First-principles data

According to ωB97M-V//ωB97X-D3(BJ), gaseous RuClBr2⁺ (triplet, cation of: dibromochlororuthenium) (remark: the singlet is spin-contaminated, so the true gap is probably about twice this; a ground state's spin is unsure) has an electronic energy of the singlet relative to the triplet of 0.33 eV.

According to B2GP-PLYP-D3(BJ)//ωB97X-D3(BJ), gaseous WSCl⁺ (triplet, cation of: chlorosulfidotungsten) (remark: the singlet is spin-contaminated, so the true gap is probably about twice this; spin-contaminated) has an electronic energy of the singlet relative to the triplet of 0.18 eV.

At the PBE0-D3(BJ)//ωB97X-D3(BJ) level, gaseous WH2Cl3⁻ (triplet, anion of: trichlorodihydridotungsten) (remark: the singlet is spin-contaminated, so the true gap is probably about twice this) shows an electronic energy of the singlet relative to the triplet of 0.31 eV.

According to B2GP-PLYP-D3(BJ)//ωB97X-D3(BJ), gaseous NbFCl⁺ (triplet, cation of: chlorofluoroniobium) (remark: the singlet is spin-contaminated, so the true gap is probably about twice this) has an electronic energy of the singlet relative to the triplet of 0.26 eV.

At the B2GP-PLYP-D3(BJ)//ωB97X-D3(BJ) level, gaseous WCl4Br⁻ (triplet, anion of: bromotetrachlorotungsten) (remark: the singlet is spin-contaminated, so the true gap is probably about twice this) shows an electronic energy of the singlet relative to the triplet of 0.34 eV.

At the PBE0-D3(BJ)//ωB97X-D3(BJ) level, gaseous WF2Cl⁻ (triplet, anion of: chlorodifluorotungsten) (remark: the singlet is spin-contaminated, so the true gap is probably about twice this) shows an electronic energy of the singlet relative to the triplet of 0.33 eV.

According to PBE0-D3(BJ)//ωB97X-D3(BJ), gaseous RhCl (name: rhodium monochloride) (remark: the singlet is spin-contaminated, so the true gap is probably about twice this) has an electronic energy of the singlet relative to the triplet of 0.29 eV.

At the ωB97M-V//ωB97X-D3(BJ) level, gaseous NiF(dmap) (name: (1-dimethylamino-2-propoxo)fluoronickel) (remark: the singlet is spin-contaminated, so the true gap may differ much) shows an electronic energy of the singlet relative to the triplet of 0.42 eV.